{"formula": "VIrBe2", "sg": "F-43m", "xc": "r²SCAN", "E_f [eV atom⁻¹]": -0.44}
{"formula": "CeRhZn", "sg": "Pnma, orthorhombic", "xc": "r²SCAN", "E_f [eV atom⁻¹]": -0.69}
{"formula": "Cu2Co3Se4", "sg": "P-4m2, tetragonal", "xc": "r²SCAN", "magnetic moment per atom [μ_B/atom]": 0.00}
{"formula": "Cs2NdBiO5", "sg": "Imma, orthorhombic", "xc": "r²SCAN", "V/N [A^3/atom]": 21.7}
{"formula": "Zr6Rh2Ag", "sg": "I4/mcm, tetragonal", "xc": "r²SCAN", "magnetic moment per atom [μ_B/atom]": 0.00}
{"formula": "LiTlS2", "sg": "Pna21, orthorhombic", "xc": "r²SCANh", "magnetic moment per atom [μ_B/atom]": 0.00}
{"formula": "CdInGaTe4", "sg": "I-4", "xc": "HSE", "magnetic moment per atom [μ_B/atom]": 0.00}
{"formula": "Y2In3N5", "sg": "Cmcm, orthorhombic", "xc": "r²SCAN", "density ρ [g/cc]": 6.27, "cohesive energy E_c [eV atom⁻¹]": 4.68}
{"formula": "Na2HfCl6", "sg": "P21/c, monoclinic", "xc": "r²SCAN+rVV10", "theoretical bandgap [eV]": 4.55}
{"formula": "Lu3GaN", "sg": "Pm-3m", "xc": "r²SCAN", "E_f [eV atom⁻¹]": -1.11}
{"formula": "LiLuO2", "sg": "P3m1, trigonal", "xc": "r²SCAN", "V/N [A^3/atom]": 12.4}
{"formula": "NaNiF4", "sg": "P21/c, monoclinic", "xc": "r²SCAN+rVV10", "V/N [A^3/atom]": 11.6}
{"formula": "elpasolite Cs2NaInBr6", "xc": "HSE", "theoretical E_g^dir [eV]": 3.06}
{"formula": "defect chalcopyrite ZnGa2S4", "sg": "I-4, tetragonal", "xc": "r²SCAN+rVV10", "V/N [A^3/atom]": 20.6}
{"formula": "ScZr3As4", "sg": "P4/mmm, tetragonal", "xc": "r²SCAN", "shear modulus [GPa]": 66, "Young modulus [GPa]": 167}
{"formula": "AuAlS2", "sg": "P63/mmc, hexagonal", "xc": "r²SCAN", "bulk elastic modulus [GPa]": 88}